Computed values

Q: What does transition-state theory on rev-vdW-DF2//r2SCAN+rVV10 give for the reaction F* + HfCl4 → Cl* + HfFCl3 on fluorine-functionalized amorphous HfO2 at a coverage of 6.7 F/nm² (1.19 nm² cell, gas at 10 Pa) (remark: not checked against measurements; one patch of a glass that a learned potential made; the slab has a lower form)?
A: The Arrhenius activation energy of the gaseous product's desorption step, 250 °C is 1.26 eV and the log10 of the desorption rate constant of the gaseous product in s⁻¹ at 250 °C is 6.1.

Q: What does transition-state theory on HSE06-D3(BJ)//r2SCAN+rVV10 give for the reaction MoH(C5H5)2* + H2 → MoH2(C5H5)2* + H* (with that H on an atom that held the fragment, and then MoC10H12 leaves to the gas) on product state of O-H* + MoCp2H2 → O-MoH(C5H5)2* + H2 on a-SiO2 at 4.1 OH nm⁻² (1.45 nm² cell, gas at 10 Pa) (remark: not checked against measurements; one patch of a glass that a learned potential made; the precursor's own reaction is doubtful; the slab has a lower form)?
A: The Arrhenius activation energy of the gaseous product's desorption step, 250 °C is 1.19 eV and the log10 of the desorption rate constant of the gaseous product in s⁻¹ at 250 °C is 7.1.